First-principles data

Ti3InN (C2/m), indium-site silicon, 1 in 6 | r2SCAN+SOC | electronic DOS in a window of about ±0.4 eV centered on the Fermi energy 0.584 states/eV per atom
SrPd2P4 (I4/mmm) | MACE-MPA-0 (machine-learned potential) | incompressibility 78 GPa
HfGeTe (P4/nmm), (100) facet, 9.6 Å film | DFT-HSE06 | workfunction 4.48 eV
In3TiGa5Sb9 (P1), close pair | optPBE-vdW (remark: doubtful: it includes the strain energy of another functional's geometry) | binding energy Eb of the defect pair (negative for attraction) 0.025 eV
Pt3ZrTeSe7 (P3m1), selenium-site bromine (site 7 of 7), 1 in 21 | r2SCAN+D3(BJ) | electronic DOS in a window of about ±0.4 eV centered on the Fermi energy 0.281 states/eV per atom
RbScGeCl6 (P312), neutral Cl vacancy, 27-atom cell | DFT-r2SCAN | mean radial displacement of the defect's first coordination shell (positive outward) -0.210 Å | displacement d_max of the most displaced host atom 0.974 Å
La6Ir2PtNi (R3), platinum-site copper, 1 in 4 | DFT-r2SCAN | lattice parameter along the a axis 7.197 Å | c-axis length 19.81 Å | average distance from the impurity site to the 7 nearest atoms 2.987 Å | volumetric strain based on volume per atom -0.688 %
ZrSnS2Se2 (Cm), neutral interstitial sulfur, 24-atom cell | B3LYP | calculated maximum gap around the Fermi energy 0.867 eV | calculated gap between the highest occupied and lowest unoccupied levels 0.867 eV
TiMoC, (11-20) film, about 8 Å thick | DFT-r2SCAN | calculated VBM–CBM gap 0.00 eV
LaFe2AlO6 (Imm2), (100) facet, 8.4 Å film | HSE03 | net magnetic moment μ 1.00 Bohr magnetons per atom
TiSi2C3 (Imm2) | DFT-HSE06 | effective mass of electrons 0.36 m₀
ordered MgSi0.25Ge0.75P0.5As1.5 (P1) | PET-OMAD-S (machine-learned potential) | vt (polycrystal) 2.621 km/s | elastic-constant Debye temperature TD 304.3 K
HfRh2Zn (Fm-3m), rhodium-site gold, 1 in 16 | optPBE-vdW | electronic DOS in a window of about ±0.4 eV centered on the Fermi energy 0.438 states/eV per atom
Fe2TlS2 (I4/mmm) | HSE12 | electronic DOS in a window of about ±0.4 eV centered on the Fermi energy 0.210 states/eV per atom
tau4-FeAl3Si2 (Pbcn), iron-site zinc, 12.5% Zn | HSEsol | electronic DOS in a window of about ±0.4 eV centered on the Fermi energy 0.195 states/eV per atom
MgAlB4 (P6/mmm), aluminum-site tin, 1 in 4 | DFT-r2SCAN | electronic DOS in a window of about ±0.4 eV centered on the Fermi energy 0.085 states/eV per atom
BaRu2O6 (Pbam), (100) facet, 6.0 Å film | DFT-PBEsol | electronic DOS in a window of about ±0.2 eV centered on the Fermi energy 0.556 states/eV per atom
ZnMn2SnO6 (R3) | BLYP | largest single-site spin moment (m_max) 4.124 μ_B
RhCoNiAl (I-4m2), neutral nickel vacancy, 32-atom cell | PBEsol+DMFT | max. long-lived d moment (PM state) 1.154 μ_B | maximum instantaneous local moment of a d shell 1.683 μ_B
Tl8Ga (C2/m) | SOGGA | electronic DOS in a window of about ±0.4 eV centered on the Fermi energy 0.440 states/eV per atom
CaVAs2O8 (C2/m), (100) facet, 4.0 Å film | HSEsol | IP 6.55 eV
Na2ThF6 (P321), (10-10) facet, 5.2 Å film | DFT-PBEsol | E_surf 0.31 J/m^2
ordered PtSe1.5S0.1Te0.4 (P1) | HSEsol | electronic DOS in a window of about ±0.4 eV centered on the Fermi energy 0.177 states/eV per atom
CoPS (Pmn2_1), (100) facet, 13.4 Å film | SCAN+rVV10 (remark: doubtful: it includes the strain energy of another functional's geometry) | E_surf 1.95 J/m^2